Simulation summary

Formula & Space group & Method & Atomic volume [Å³ per atom] \\
\hline
CuNi$_3$Sn$_3$ & Cm & DFT (r2SCAN) & 16.6 \\